magnesium manganese bromide (MgMnBr<sub>4</sub>) [#166]; r²SCAN+U+rVV10; electron effective mass: 1.55 m₀
rubidium actinium oxide (RbAcO<sub>2</sub>) [#166]; r²SCAN; electron effective mass: 0.40 m₀